When Si-terminated ZrSi$_2$(021) with O at the transition state for inward diffusion (axes c < a < b, the most weakly bound atom of an adsorbed layer of 9.8 O atoms/nm² (6 per cell), with the others left on the surface, between its most stable site on the surface and that up to 2.58 Å deep) is calculated with rev-vdW-DF2 (remark: magnetic, but relaxed without spin), the largest displacement of a host atom (in the cell, from all its O atoms together) is 1.50 Å and the strain energy of the host lattice (in the cell, from all its O atoms together) is 3.31 eV.

When Cl_ad on NiAl(100) (Al termination) (Cl coverage 1.5 atoms/nm², lowest-energy site) is calculated with rev-vdW-DF2, the largest displacement of a host atom is 0.16 Å and the strain energy of the host lattice is 0.08 eV.